Computed values

r²SCAN+rVV10 and r²SCAN predicts that AgLaSSe in R-3m has an electron Fröhlich parameter α<sub>e</sub> of 1.30, an electron-polaron binding energy E<sub>b</sub> of 34 meV, a polaron mass for electrons of 0.62 m₀, a Fröhlich polaron coupling constant for holes of 1.95, an E<sub>bind</sub> of the hole polaron of 52 meV and a m<sub>pol</sub> (holes) of 1.5 m₀.

DFT (r2SCAN) gives BaS3O9 in P21 an electron Fröhlich parameter α<sub>e</sub> of 17.2, a Fröhlich polaron coupling constant for holes of 25.8 and an averaged LO-phonon energy E<sub>LO</sub> of 35 meV.

DFT (r2SCAN) predicts that Ca<sub>2</sub>Li<sub>4</sub>MgN<sub>6</sub>Si<sub>2</sub> in C2/m has an electron Fröhlich parameter α<sub>e</sub> of 2.77, an electron-polaron binding energy E<sub>b</sub> of 154 meV, a polaron mass for electrons of 1.6 m₀ and an averaged LO-phonon energy E<sub>LO</sub> of 54 meV.

r²SCAN+rVV10 and r²SCAN predicts that Ba<sub>2</sub>InTe<sub>5</sub>Y in Cmc2<sub>1</sub> has an electron Fröhlich parameter α<sub>e</sub> of 0.911, an electron-polaron binding energy E<sub>b</sub> of 15 meV, a polaron mass for electrons of 0.27 m₀, a Fröhlich polaron coupling constant for holes of 1.51, an E<sub>bind</sub> of the hole polaron of 26 meV and a m<sub>pol</sub> (holes) of 0.86 m₀.

DFT (r2SCAN) gives sodium calcium pyrophosphate in P-1 an electron Fröhlich parameter α<sub>e</sub> of 3.23, an electron-polaron binding energy E<sub>b</sub> of 189 meV, a polaron mass for electrons of 1.1 m₀ and an averaged LO-phonon energy E<sub>LO</sub> of 56 meV.

DFT (r2SCAN) predicts that O<sub>6</sub>SrTeTi in P312 has an electron Fröhlich parameter α<sub>e</sub> of 2.94, an electron-polaron binding energy E<sub>b</sub> of 191 meV, a polaron mass for electrons of 1.8 m₀, a Fröhlich polaron coupling constant for holes of 7.60 and an averaged LO-phonon energy E<sub>LO</sub> of 65 meV.

DFT (r2SCAN) gives GeH<sub>2</sub>K<sub>3</sub>NO<sub>3</sub> in P-1 an electron Fröhlich parameter α<sub>e</sub> of 2.89, an electron-polaron binding energy E<sub>b</sub> of 125 meV, a polaron mass for electrons of 0.81 m₀, a Fröhlich polaron coupling constant for holes of 14.8 and an averaged LO-phonon energy E<sub>LO</sub> of 41 meV.

DFT (r2SCAN) gives Sr3YRhO6 in R-3c an electron Fröhlich parameter α<sub>e</sub> of 5.57 and an averaged LO-phonon energy E<sub>LO</sub> of 53 meV.

DFT (r2SCAN) gives Ba<sub>2</sub>CuFO<sub>2</sub> in R-3m an electron Fröhlich parameter α<sub>e</sub> of 4.86, an electron-polaron binding energy E<sub>b</sub> of 182 meV and an averaged LO-phonon energy E<sub>LO</sub> of 35 meV.

DFT (r2SCAN) predicts that BaBiO2I in Cmcm has an electron Fröhlich parameter α<sub>e</sub> of 2.72, an electron-polaron binding energy E<sub>b</sub> of 93 meV, a polaron mass for electrons of 1.4 m₀, a Fröhlich polaron coupling constant for holes of 5.78 and an averaged LO-phonon energy E<sub>LO</sub> of 35 meV.

DFT (r2SCAN) gives HgAs2O6 in P-31m an electron Fröhlich parameter α<sub>e</sub> of 1.20, an electron-polaron binding energy E<sub>b</sub> of 67 meV, a polaron mass for electrons of 0.28 m₀ and an averaged LO-phonon energy E<sub>LO</sub> of 55 meV.

r²SCAN+rVV10 and r²SCAN gives Sb<sub>2</sub>Te<sub>5</sub> in C2/m an electron Fröhlich parameter α<sub>e</sub> of 0.523, an electron-polaron binding energy E<sub>b</sub> of 7.3 meV, a polaron mass for electrons of 0.18 m₀, a Fröhlich polaron coupling constant for holes of 0.697, an E<sub>bind</sub> of the hole polaron of 9.9 meV and a m<sub>pol</sub> (holes) of 0.30 m₀.

DFT (r2SCAN) gives Na5InS4 in P21/m an electron Fröhlich parameter α<sub>e</sub> of 1.91, an electron-polaron binding energy E<sub>b</sub> of 59 meV, a polaron mass for electrons of 0.44 m₀, a Fröhlich polaron coupling constant for holes of 3.58, an E<sub>bind</sub> of the hole polaron of 114 meV and an averaged LO-phonon energy E<sub>LO</sub> of 30 meV.

DFT (r2SCAN) predicts that NaHoGeO4 in Pnma has an electron Fröhlich parameter α<sub>e</sub> of 2.04, an electron-polaron binding energy E<sub>b</sub> of 132 meV, a polaron mass for electrons of 0.64 m₀, a Fröhlich polaron coupling constant for holes of 6.25 and an averaged LO-phonon energy E<sub>LO</sub> of 63 meV.

DFT (r2SCAN) predicts that Sm3NS3 in Pnma has an electron Fröhlich parameter α<sub>e</sub> of 1.39, an electron-polaron binding energy E<sub>b</sub> of 58 meV, a polaron mass for electrons of 0.70 m₀ and an averaged LO-phonon energy E<sub>LO</sub> of 41 meV.

DFT (r2SCAN) predicts that GeRhS in P2<sub>1</sub> has an electron Fröhlich parameter α<sub>e</sub> of 0.337, an electron-polaron binding energy E<sub>b</sub> of 9.5 meV, a polaron mass for electrons of 1.2 m₀, a Fröhlich polaron coupling constant for holes of 0.204, an E<sub>bind</sub> of the hole polaron of 5.8 meV and a m<sub>pol</sub> (holes) of 0.54 m₀.

DFT (r2SCAN) predicts that AlH3 in R-3c has an electron Fröhlich parameter α<sub>e</sub> of 0.876, an electron-polaron binding energy E<sub>b</sub> of 124 meV, a polaron mass for electrons of 0.40 m₀, a Fröhlich polaron coupling constant for holes of 2.42, an E<sub>bind</sub> of the hole polaron of 349 meV and a m<sub>pol</sub> (holes) of 3.8 m₀.

DFT (r2SCAN) predicts that Li2HfF6 in P-31m has an electron Fröhlich parameter α<sub>e</sub> of 11.4, a Fröhlich polaron coupling constant for holes of 10.9 and an averaged LO-phonon energy E<sub>LO</sub> of 64 meV.

r²SCAN+rVV10 and r²SCAN predicts that O<sub>9</sub>Te<sub>4</sub> in R-3 has an electron Fröhlich parameter α<sub>e</sub> of 2.50, an electron-polaron binding energy E<sub>b</sub> of 155 meV, a polaron mass for electrons of 1.8 m₀ and an averaged LO-phonon energy E<sub>LO</sub> of 61 meV.

DFT (r2SCAN) predicts that Ag2BeGeS4 in I-4 has an electron Fröhlich parameter α<sub>e</sub> of 0.429, an electron-polaron binding energy E<sub>b</sub> of 17 meV, a polaron mass for electrons of 0.26 m₀ and an averaged LO-phonon energy E<sub>LO</sub> of 40 meV.

DFT (r2SCAN) predicts that CaZnSiO<sub>4</sub>·H<sub>2</sub>O in Cc has an electron Fröhlich parameter α<sub>e</sub> of 2.28, an electron-polaron binding energy E<sub>b</sub> of 156 meV, a polaron mass for electrons of 0.77 m₀, a Fröhlich polaron coupling constant for holes of 8.65 and an averaged LO-phonon energy E<sub>LO</sub> of 67 meV.

r²SCAN+rVV10 and r²SCAN predicts that BiCuP<sub>2</sub>Se<sub>6</sub> in R-3 has an electron Fröhlich parameter α<sub>e</sub> of 0.525, an electron-polaron binding energy E<sub>b</sub> of 9.4 meV, a polaron mass for electrons of 0.23 m₀, a Fröhlich polaron coupling constant for holes of 1.21, an E<sub>bind</sub> of the hole polaron of 22 meV and a m<sub>pol</sub> (holes) of 1.3 m₀.

r²SCAN+rVV10 and r²SCAN predicts that orthorhombic gallium(III) selenide in Imm2 has an electron Fröhlich parameter α<sub>e</sub> of 0.428, an electron-polaron binding energy E<sub>b</sub> of 11 meV, a polaron mass for electrons of 0.17 m₀, a Fröhlich polaron coupling constant for holes of 1.05, an E<sub>bind</sub> of the hole polaron of 29 meV and a m<sub>pol</sub> (holes) of 1.1 m₀.

DFT (r2SCAN) gives As<sub>2</sub>Ga<sub>2</sub>Sr in P2/m an electron Fröhlich parameter α<sub>e</sub> of 0.268, an electron-polaron binding energy E<sub>b</sub> of 6.5 meV, a polaron mass for electrons of 0.14 m₀, a Fröhlich polaron coupling constant for holes of 0.428, an E<sub>bind</sub> of the hole polaron of 10 meV and a m<sub>pol</sub> (holes) of 0.33 m₀.

DFT (r2SCAN) gives Cd3O2Cl2 in P21/c an electron Fröhlich parameter α<sub>e</sub> of 1.73, an electron-polaron binding energy E<sub>b</sub> of 54 meV, a polaron mass for electrons of 0.34 m₀, a Fröhlich polaron coupling constant for holes of 4.51, an E<sub>bind</sub> of the hole polaron of 147 meV and a m<sub>pol</sub> (holes) of 5.4 m₀.

DFT (r2SCAN) predicts that ordered CdSn<sub>0.5</sub>Ge<sub>0.5</sub>P<sub>2</sub> in I-4 has an electron Fröhlich parameter α<sub>e</sub> of 0.104, an electron-polaron binding energy E<sub>b</sub> of 3.9 meV, a polaron mass for electrons of 0.090 m₀, a Fröhlich polaron coupling constant for holes of 0.198, an E<sub>bind</sub> of the hole polaron of 7.5 meV and an averaged LO-phonon energy E<sub>LO</sub> of 38 meV.

r²SCAN+rVV10 and r²SCAN gives zirconium triselenide in P2<sub>1</sub>/m an electron Fröhlich parameter α<sub>e</sub> of 0.548, an electron-polaron binding energy E<sub>b</sub> of 15 meV, a polaron mass for electrons of 0.49 m₀, a Fröhlich polaron coupling constant for holes of 0.467, an E<sub>bind</sub> of the hole polaron of 12 meV and a m<sub>pol</sub> (holes) of 0.63 m₀.

DFT (r2SCAN) gives strontium metaborate in P2<sub>1</sub>/c an electron Fröhlich parameter α<sub>e</sub> of 2.93, an electron-polaron binding energy E<sub>b</sub> of 209 meV, a polaron mass for electrons of 1.3 m₀ and an averaged LO-phonon energy E<sub>LO</sub> of 68 meV.

DFT (r2SCAN) predicts that B<sub>2</sub>S<sub>4</sub>Sr in P2<sub>1</sub>/c has an electron Fröhlich parameter α<sub>e</sub> of 2.89, an electron-polaron binding energy E<sub>b</sub> of 80 meV, a polaron mass for electrons of 2.4 m₀, a Fröhlich polaron coupling constant for holes of 3.17, an E<sub>bind</sub> of the hole polaron of 88 meV and an averaged LO-phonon energy E<sub>LO</sub> of 27 meV.

DFT (r2SCAN) predicts that K3VO(CO3)(O2)2 in Cm has an electron Fröhlich parameter α<sub>e</sub> of 15.8, a Fröhlich polaron coupling constant for holes of 23.1 and an averaged LO-phonon energy E<sub>LO</sub> of 33 meV.

DFT (r2SCAN) predicts that tristrontium silicate in I4/mcm has an electron Fröhlich parameter α<sub>e</sub> of 2.80, an electron-polaron binding energy E<sub>b</sub> of 144 meV, a polaron mass for electrons of 0.74 m₀ and an averaged LO-phonon energy E<sub>LO</sub> of 49 meV.

r²SCAN+rVV10 and r²SCAN predicts that AgAlSe<sub>4</sub>Si in I-4 has an electron Fröhlich parameter α<sub>e</sub> of 0.434, an electron-polaron binding energy E<sub>b</sub> of 15 meV, a polaron mass for electrons of 0.27 m₀, a Fröhlich polaron coupling constant for holes of 0.833, an E<sub>bind</sub> of the hole polaron of 30 meV and a m<sub>pol</sub> (holes) of 1.1 m₀.